Simulation summary

Crystal & Space group & Case & Functional & Closest strontium–sulfur distance, charge state 0 [Å] & Sr off-site displacement, q = 0 [Å] \\
\hline
galena (PbS) & Fm-3m & Sr on Pb's site & DD-RSH-CAM & 2.95 & 0.00 \\